First-principles data

Formula; Space group; Case; Method; Remark; Result
Ru; P63/mmc; B on Ru's site; RPBE + defect scattering theory; -; residual resistivity in the dilute limit (averaged over directions) 7.70 μΩ cm per at.%
α-cristobalite SiO2(101) with 4.9 Si-H per nm²; -; reaction Si-H* + aniline → Si-NHPh* + H2, 1.63 nm² cell, gas at 10 Pa; transition-state theory on optB88-vdW//r²SCAN+rVV10; not checked against measurements; log10 of the rate constant of desorption of the gaseous product in s⁻¹ (250 °C) 11.8
a-InGaZnO4; -; 96 O atoms, quenched, defect-free, sample ID 2; DFT (r2SCAN); "not checked against measurements; a learned potential made the glass"; "mean initial-state O 1s binding-energy shift (of the 6 bonded to 3 In and 1 Zn, relative to the mean of all) -0.15 eV; mean initial-state O 1s binding-energy shift (of the 7 bonded to 1 In and 2 Ga, relative to the mean of all) 0.06 eV; mean initial-state O 1s binding-energy shift (of the 13 bonded to 1 In, 1 Ga and 1 Zn, relative to the mean of all) -0.32 eV; mean initial-state O 1s binding-energy shift (of the 11 bonded to 1 In, 1 Ga and 2 Zn, relative to the mean of all) 0.22 eV"
freestanding (010)-oriented HfO2 thin film 7 cation layers thick, cut from the ferroelectric orthorhombic Pca2_1 phase; -; c as the polar axis, unpassivated; one-shot HSE06 on r²SCAN+rVV10 orbitals and geometries; "this method missed its lab check; the k-mesh can miss a band edge"; "ionisation energy (from the bulk band edge, face with the higher vacuum level) 8.57 eV; ionisation energy (from the bulk band edge, face with the lower vacuum level) 8.35 eV"